compound  symmetry  case  functional  remark  result  measured
Pd<sub>4</sub>NiAuSn<sub>2</sub>  #47  -  DFT-PBEsol  without LO-TO splitting  highest-frequency Γ mode without LO–TO splitting 208 cm-1  -
cubic antiperovskite Ca<sub>3</sub>GeO  -  -  DFT-HSE06  -  E<sub>f</sub> -1.60 eV per atom  -
IrNi<sub>5</sub>  #189  (0001)-plane biaxial strain: -0.75%  DFT-PBEsol  -  E(ε) − E(0) 1.760 meV atom⁻¹; mean in-plane stress σ<sub>∥</sub> (positive = tensile) -3.500 GPa  -
CsAgCdSe<sub>2</sub>  #119  -  DFT-r2SCAN  -  V/N 29.3 A^3/atom  -
Ru<sub>2</sub>CoAgAl<sub>6</sub>  #38  -  PET-OMat-S (machine-learned potential)  -  lowest zone-centre optic mode frequency (negative when imaginary) 60.35 cm-1  -
Co<sub>2</sub>Pt<sub>2</sub>NiAl  #12  -  DFT-PBEsol  -  V/N 12.5 A^3/atom  -
C<sub>6</sub>H<sub>10</sub>Cl<sub>4</sub>N<sub>4</sub>Pt  #2  under 1.5 GPa pressure  optB88-vdW  -  computed bandgap 2.20 eV  -
Nb<sub>2</sub>Mo<sub>3</sub>Se<sub>10</sub>  #8  (001)-plane biaxial strain: -2.4%  r²SCAN+D3(BJ)  -  V/N 20.1 A^3/atom  -
NpPd<sub>2</sub>Ge<sub>2</sub>  #139  -  LDA+SOC  -  density of states within about 0.2 eV of the Fermi energy 1.734 states/eV per atom; maximum atom-resolved spin moment 3.093 μ_B; maximum absolute site-resolved orbital moment m<sub>orb</sub> 3.535 μ_B  -
Zr<sub>2</sub>NbB<sub>6</sub>  #166  -  RPA@r²SCAN  -  E<sub>f</sub> -0.96 eV per atom  -
mercury sulfide  #160  -  sX-LDA  -  computed bandgap 0.23 eV  HgS (α (cinnabar, hexagonal), P3121): band gap 2.0 eV
IrAuCu<sub>4</sub>  #47  -  PET-OMat-S (machine-learned potential)  -  lowest zone-centre optic mode frequency (negative when imaginary) 45.96 cm-1  -
PuRh<sub>3</sub>  #221  (110)-plane biaxial strain: +3%  LAK  -  density of states within about 0.2 eV of the Fermi energy 4.259 states/eV per atom; mean magnitude of the group velocity on the Fermi surface 1.015 10⁵ m/s  -
dititanium carbide  #164  -  TPSS  doubtful: it includes the strain energy of another functional's geometry  E<sub>f</sub> -0.70 eV per atom  -
Bi₃Zn₄Cs  #123  -  DFT-HSE06  -  computed bandgap 0.00 eV  -
Ag<sub>8</sub>In<sub>2</sub>SnPbSb<sub>4</sub>  #65  -  DFT-HSE06  -  computed bandgap 0.00 eV  -